Calculations on RbCl$_{2}$ (space group I4/mmm, no. 139) with HSE06 yield a lattice constant a of 4.628 Å, a lattice constant c of 21.69 Å, a density of 2.236 g/cm³, a mean distance to the nearest neighbour of 2.745 Å, a shortest distance from Cl to its first shell of neighbours of 2.049 Å and a longest distance from Cl to its first shell of neighbours of 2.897 Å.

Calculations on C16H4Cl4As4 (space group P-1) (at 1.5 GPa) with mBEEF yield a calculated band gap of 0.00 eV.

Calculations on HfTiAu$_{2}$Cu$_{2}$In$_{2}$ (space group I-4, no. 82) with LDA yield a density of states within about 0.4 eV of the Fermi level of 0.730 states/eV per atom.

With LDA, we obtain for Ni$_{3}$Ga (space group I4/mmm, no. 139) (ε_[110] = +1.5%, uniaxial) a mean Fermi velocity of 1.886 10⁵ m/s.

With HSE06, we obtain for In$_{4}$AlAs$_{5}$ (space group Cm, no. 8) a calculated smallest direct gap of 0.842 eV.

Calculations on ScHfGa$_{4}$ (space group F-43m, no. 216) with r²SCAN yield a volume of 16.8 Å³ per atom.

With HLE17, we obtain for PdNi$_{5}$ (space group P-62m, no. 189) a density of states within about 0.2 eV of the Fermi level of 1.532 states/eV per atom, a spin polarisation near the Fermi level of -84.08 % and a largest spin moment on one atom of 0.656 μB.

Calculations on HfMnIr$_{2}$Co$_{2}$Ga$_{2}$ (space group P-4m2, no. 115) with HISS yield a calculated band gap of 0.00 eV.

With r²SCAN, we obtain for Pb$_{2}$SnHf$_{3}$O$_{9}$ (space group Cmmm, no. 65) (fixed Pb$_{2}$SnTi$_{3}$O$_{9}$ cell) a calculated band gap of 2.48 eV.

Calculations on Nb$_{2}$MoO$_{8}$ (space group Cmm2, no. 35) with GW (G0W0 from PBE) yield an onset of strong absorption (10 per μm) of 3.744 eV, a reflectance at 589 nm of 16.95 %, a refractive index at 589 nm of 2.400, an extinction coefficient at 589 nm of 0.000, a refractive index at 193 nm of 2.070 and an extinction coefficient at 193 nm of 1.545.

With PBEsol, we obtain for Rh$_{2}$CoGe (space group I4/mmm, no. 139) an orbital moment of the most magnetic element of 0.112 μB, a shear modulus (Hill average) of 87.00 GPa, a Young's modulus (Hill average) of 232.4 GPa, an elastic constant C11 of 311.5 GPa, an elastic constant C12 of 179.3 GPa and an elastic constant C13 of 207.4 GPa.

Calculations on ZrNi$_{2}$Si$_{2}$ (space group I4/mmm, no. 139) with LDA yield a density of states within about 0.2 eV of the Fermi level of 0.575 states/eV per atom.

Calculations on cesium lead bromide (space group P4/mbm, no. 127) (+2.4% (001) biaxial strain, out-of-plane dimension fixed) with HSE06 yield a calculated band gap of 2.66 eV.

Calculations on Nb$_{4}$N$_{5}$ (space group I4/m, no. 87) with MACE-MPA-0 (machine-learned potential) yield an energy of formation of -1.00 eV per atom.

With HSE06, we obtain for silica (space group Ia-3d, no. 230) (-1.5% isotropic strain within the (111) plane) a calculated band gap of 7.44 eV. Experimentally, unstrained SiO2 (amorphous) has a band gap of 8.9 eV (approximate).

With PBEsol+DMFT, we obtain for Mo$_{3}$InO$_{9}$ (space group P6mm, no. 183) (ε_[0001] = +3.6%, uniaxial) a largest lasting moment of a d shell in the paramagnet of 0.291 μB, a largest instantaneous moment of a d shell of 1.574 μB and a mass enhancement of the quasiparticles of 1.383.

With rev-vdW-DF2, we obtain for VSnNbS$_{6}$ (space group R3, no. 146) a volume of 20.6 Å³ per atom.

Calculations on PbHg$_{3}$SSe$_{3}$ (space group P3m1, no. 156) with PET-OMAD-S (machine-learned potential) yield a volume of 30.0 Å³ per atom.

With HSE06, we obtain for Ni$_{4}$BSi (space group P4/mmm, no. 123) a volume of 10.6 Å³ per atom.

With PBEsol, we obtain for InGa$_{3}$Al$_{4}$As$_{8}$ (space group C2, no. 5) a hole mass (harmonic mean over directions) of 0.146 m_e.

Calculations on Ba$_{2}$CoPO$_{6}$ (space group Fm-3m, no. 225) (AFM, alternating (001) planes) with PBEsol yield a volume of 11.9 Å³ per atom.

With r²SCAN, we obtain for Ta$_{4}$Co$_{5}$ (space group I4/mmm, no. 139) a lattice constant a of 8.043 Å, a lattice constant c of 3.748 Å, a density of 13.95 g/cm³ and a mean distance to the nearest neighbour of 2.499 Å.

With MS0, we obtain for AuCd-type MoPt (ε_[100] = -0.5%, uniaxial) a volume of 14.8 Å³ per atom.

Calculations on Cr3Ir (space group Pm-3n) (+3% biaxial strain in the (001) plane) with LDA yield a density of states within about 0.2 eV of the Fermi level of 1.571 states/eV per atom.

With HSE06, we obtain for In2Si2O7 (space group Fd-3m) (+3.6% shear strain between [001] and [110]) a calculated smallest direct gap of 4.318 eV, an energy relative to the unstrained cell of 3.364 meV/atom and a shear stress of 3.155 GPa.

Calculations on chromium antimonate (space group Cmmm, no. 65) with r²SCAN yield a bulk modulus of 231 GPa.

Calculations on ScPt2Hg (space group P4/mmm) with PBEsol yield a calculated band gap of 0.00 eV.

With HISS, we obtain for Nb2NiSb (space group P21/m) a density of states within about 0.2 eV of the Fermi level of 0.453 states/eV per atom.

Calculations on Sn2NbPbO6 (space group P4mm) (on the lattice of Sn2TiPbO6) with TASK yield a density of states within about 0.2 eV of the Fermi level of 0.150 states/eV per atom.

Calculations on TiSiGe (space group Amm2, no. 38) (-1.5% isotropic strain within the (010) plane) with HSE06 yield a volume of 14.6 Å³ per atom.

With r²SCAN, we obtain for CaFe3O4 (space group Pm-3m) (spins parallel) a density of states within about 0.2 eV of the Fermi level of 0.680 states/eV per atom, a spin polarisation near the Fermi level of -99.99 % and a largest spin moment on one atom of 3.530 μB.

Calculations on BiAs$_{7}$S$_{12}$ (space group Pm, no. 6) (+1.6% isotropic strain within the (010) plane) with r2SCAN+D3(BJ) yield an energy relative to the unstrained cell of 1.324 meV/atom and a mean in-plane stress, positive in tension of 0.563 GPa.